Crystal & Symmetry & System & Theory & Result \\
\hline
ε-Fe$_2$O$_3$ & - & for T = 300 K & r2SCAN+U & cubic-to-harmonic force ratio in percent at classical thermal displacements 16; percentage contribution of four-phonon processes to the scattering of heat-carrying phonons 18; tunnelling contribution as a percentage of thermal conductivity 21 \\
monoclinic Sr$_4$NaSb$_3$O$_{12}$ & P2$_1$/c & - & DFT-r2SCAN & maximum polar-mode LO frequency ω$_{LO}$ 791 cm-1 \\
Mg3CdTe4 & P-43m & electrons & r2SCAN with spin–orbit coupling & Seebeck coefficient at 600 K and a carrier concentration of 1e+18 cm⁻³ -386 μV/K; Seebeck coefficient at 600 K and a carrier concentration of 1e+19 cm⁻³ -203 μV/K; Seebeck coefficient at 600 K and a carrier concentration of 1e+20 cm⁻³ -89 μV/K \\
rhombohedral Ba$_7$ZrB$_6$O$_{18}$ & R-3 & - & DFT-r2SCAN & highest phonon frequency ω$_{max}$ 1350 cm-1; highest long-wavelength LO phonon frequency ω$_{LO}$ 1350 cm-1; mean vibrational frequency 442 cm-1; θ$_D$ (from mean phonon frequency) 847 K; largest gap in the vibrational density of states (VDOS) 185 cm-1; ZPE 82.2 meV/atom \\